Simulation summary

ωB97M-V//r2SCAN+rVV10 run on Hf(NEtMe)4 adsorbed on hydroxylated hexagonal La2O3(0001), with 10.0 OH per nm², coverage 0.83 per nm², intact (remark: not checked against measurements; one of several forms of this termination; the surface is metastable, as it has a lower form; a bond of the surface opens) finished: ΔE_ads (negative means binding) = -1.91 eV
ωB97M-V//r2SCAN+rVV10 run on F adatom on GaN(0001) with 3/4 of the top-layer Ga atoms capped by NH2 and 1/4 by NH3, coverage 0.95 per nm² (remark: not checked against measurements; the slab has an unscreened polarization field; at best metastable, as a reacted form is lower in r2SCAN+rVV10) finished: ΔE_ads (negative means binding) = -1.67 eV, adsorption energy using one-half the total energy of free F2 as the zero = -0.85 eV